NaLaCuTe4 (space group P4/nmm) | r²SCAN+rVV10 | theoretical bandgap energy 0.0 eV
orthorhombic MgCd$_{2}$S$_{3}$ (space group Cmc2$_{1}$) | r²SCAN+rVV10 | mass per unit volume 3.96 g/cm³ | energy relative to competing phases 17 meV atom⁻¹ | E$_{coh}$ 3.36 eV per atom
triclinic K$_{2}$SnO$_{2}$ (space group P$\bar{1}$) | r²SCAN+rVV10 | E$_{f}$ -1.6 eV per atom
orthorhombic BaMg$_{2}$F$_{6}$ (space group Pnma) | DFT-r2SCAN | mass per unit volume 4.05 g/cm³ | energy relative to competing phases 25 meV atom⁻¹ | E$_{coh}$ 5.13 eV per atom